Simulation summary

With r²SCAN + SOC + Boltzmann transport with a constant relaxation time, we obtain for 1T-NiTe2 (r2SCAN-relaxed structure) (remark: the same calculation in r2SCAN missed its lab check on Hall coefficients for a constant mean free path; without dispersion, so weakly bound layers or chains may lie too far apart; a component's sign depends on the scattering that is assumed) an ordinary R_H at 295 K (H ∥ a, low-field limit, negative if electron-like) of -0.934 ×10⁻¹⁰ m³/C, a normal Hall coefficient at 295 K in a weak magnetic field parallel to c (negative for n-type conduction) of -0.805 ×10⁻¹⁰ m³/C and an orientationally averaged weak-field ordinary Hall coefficient at 295 K of -0.891 ×10⁻¹⁰ m³/C. Calculations on gaseous TaF4Cl (name: chlorotetrafluorotantalum) with binary-encounter-Bethe (BEB) theory on Hartree-Fock orbitals with an ωB97M-V threshold (remark: not checked against measurements; Hartree-Fock's electronic state may differ from DFT's) yield a maximum total electron ionization cross section σ_max of 9.33 Å² and an electron energy at the peak of the ionisation cross section of 108 eV. Calculations on the surface reaction PF2* → PF* + F* on the Si-terminated IrSi(011) surface (axes b < a < c) with harmonic transition-state theory on rev-vdW-DF2 (remark: this method missed its lab check on barriers) yield a log10 k_fwd (s⁻¹) at 200 °C of 9.0, a log10 k_fwd (s⁻¹) at 300 °C of 9.6, a log10 k_fwd (s⁻¹) at 400 °C of 10.1 and a log10 k_b (s⁻¹ per site, unit coverages) at 300 °C of 0.9. With rev-vdW-DF2 on r²SCAN+rVV10 geometries, we obtain for the reaction Si-CH3 + NH3 → Si-NH2 + CH4 of one molecule with one Si-CH3 bond in organosilica glass (SiCOH) with Si:CH3 = 3:1 (model composition Si30C10O55H30) (for one representative 1.83 Å Si–C bond, attacked Si coordinated by 3 O and 1 C, leaving C by 3 H and 1 Si, at 108°, 112° and 113° to the breaking bond) (remark: barely checked against measurements; the glass is a bond-switching model; probably about 0.2 eV too low, to judge by coupled cluster on molecules) a transition-state energy relative to the gas-phase molecule and pristine glass of 1.98 eV and an activation energy relative to the molecule's lowest-energy state next to the bond of 2.17 eV. With r²SCAN-D4//ωB97X-D3(BJ), we obtain for the gas-phase silylation reaction Ga(CH3)3 + SiHCl3 → Ga(SiCl3)(CH3)2 + CH4 (remark: not checked against measurements) a molar reaction enthalpy Δ_rH at T = 298 K of -41.3 kJ/mol. Calculations on a neutral Mn atom interacting with a neutral Xe atom in vacuum (lowest electronic state found, relative to the separated-atom limit) with scalar-relativistic r²SCAN (remark: not checked against measurements) yield an interaction energy at a separation of 1.3 Å of 51.00 eV, an interaction energy at a separation of 1.4 Å of 34.72 eV, an interaction energy at a separation of 1.5 Å of 23.96 eV, an interaction energy at a separation of 1.6 Å of 16.76 eV, an interaction energy at a separation of 1.8 Å of 8.418 eV and an interaction energy at a separation of 2 Å of 4.205 eV. Calculations on H interstitial in an amorphous In-Ga mixed oxide (In:Ga = 1:5 by moles of metal) (q = -1, hydroxyl with O–Ga = 1.87 Å and O–In = 2.19 Å, next O at 1.63 Å from H) with r²SCAN (remark: a learned potential made the glass; this method's wavenumbers just missed their lab check) yield an ω(O-H), harmonic stretch of 3140 1/cm, an interatomic distance of the O–H bond of 0.992 Å and a Bader atomic charge of H of 0.63 e. With RPBE//r²SCAN+rVV10, we obtain for bis(cyclopentadienyl)ruthenium adsorbed on Ru(0001), with a quarter layer of O in hcp hollows (2×2) (1.01 nm² cell) (remark: not checked against measurements) a ΔE_ads for the molecularly adsorbed state (negative = stable) of 0.43 eV. Calculations on a C atom (in C5H7O2; bonded to 3 H and C; one of 2 alike) of reacted acetylacetone (enol) (split into C5H7O2 (on Hf) and H (on O)) on clean monoclinic HfO2(-111) slab (θ = 0.76 nm⁻²) with PBEsol ΔSCF on r²SCAN+rVV10 geometries (remark: not checked against measurements; other products may be lower) yield a C 1s binding energy shift relative to C bonded to 3 H and C in gas-phase Hacac (1.50 Å from its heavy neighbor) of -0.66 eV. With r²SCAN, we obtain for In2O3 (cubic, Ia-3) with a substitutional Sb content of 9.5×10²⁰/cm³ (3.12% of In lattice sites) (periodic array of neutral dopants, site beside 6 O, at the undoped r2SCAN lattice, site symmetry -3) (remark: not checked against measurements; another form is close in energy, and other methods may prefer it) an average Sb nearest-neighbor distance of 2.057 Å, an off-site displacement of the antimony atom of 0.00 Å, a mean nearest-neighbour distance at the substitution site in the pristine host of 2.183 Å, an average linear lattice strain if the cell were allowed to relax of 0.230 %, a linear lattice dilation per unit dopant density of 2.41 Å3 and a computed strain-induced band-gap shift (dopant lattice strain only) of -0.039 eV. Calculations on substitutional cobalt on the gallium site (Co(Ga)) in wurtzite GaN in P6_3mc, hexagonal (charge 0, spin 2, about Cs symmetry, nucleus: Ga with 4 N at 1.94 to 1.95 Å, 3.18 Å from the atom with the most spin, mean of 2 alike, the higher in isotropic coupling's size of 2 such) with HSE yield a C_Q(⁶⁹Ga) of -2.30 MHz, an asymmetry parameter η of 0.88, a Voronoi spin population of the atom of 0.009 electrons, a s-projected spin magnetization within the atom's PAW sphere of 0.002 electrons, a p contribution to the site's PAW-sphere spin magnetisation of 0.005 electrons and a d-orbital spin population in the atom's PAW sphere of 0.005 electrons. With PBE0-D3(BJ), we obtain for the gas-phase reaction SbH2(OH) → SbH + H2O (remark: not checked against measurements) a ΔH(298 K) of reaction of 83.7 kJ/mol and an entropy of reaction at 298 K and 1 bar of 126 J/(mol K). With r²SCAN, we obtain for a Zn atom (bonded to 4 O; 3.84 Å from the defect) at interstitial H (charge -1; as H on metal; nearest metals Zn at 1.5 Å, Zn at 1.9 Å, Zn at 2.3 Å, In at 2.7 Å and Zn at 3.3 Å) in amorphous In-Ga-Zn oxide (In:Ga:Zn = 2:1:2) (remark: such values missed their lab check; a learned potential made the glass; usually not the lowest form at this charge; includes a lasting rearrangement of the glass) a ⁶⁷Zn NQCC (C_Q) of 28.6 MHz and an electric field gradient asymmetry parameter of 0.17. Calculations on the gas-phase dissociation AlMe3(C2H4) → AlMe2(C2H4) + CH3 with B2GP-PLYP-D3(BJ)//ωB97X-D3(BJ) (remark: not checked against measurements) yield a bond dissociation energy at 0 K of 2.64 eV. Calculations on the reaction [C2H5S2]* + MoO2Cl2 → Cl* + [C2H5S2]MoO2Cl at a full inhibitor layer of 1,2-ethanedithiol (bound by ethanedithiol + OH* → C2H5S2* + H2O; 2.7 per nm²) on non-crystalline Al2O3 with 7.2 surface OH groups per square nanometer (in-plane cell area 1.11 nm²) with HSE06-D3(BJ)//r²SCAN+rVV10 (remark: not checked against measurements; in the adsorbed product the ligand only bridges to the surface; one patch of a glass that a learned potential made; the slab has a lower form) yield a reaction energy to the adsorbed products, relative to the separated reactants of -1.61 eV. Calculations on the reaction HfCp(OMe)3 → Hf(C5H5)(OMe)2* + OMe* (HfCp(OMe)3 = (cyclopentadienyl)trimethoxohafnium) on amorphous WO3 with 4.1 × 10¹⁴ OH/cm² (model of W native oxide) (in-plane cell area 1.46 nm²) with r²SCAN+rVV10 (remark: one patch of a glass that a learned potential made; other bonds change too) yield a length of the Hf-O bond created by the reaction, measured in the product of 2.25 Å and a length of the O-W bond created by the reaction, measured in the product of 1.86 Å.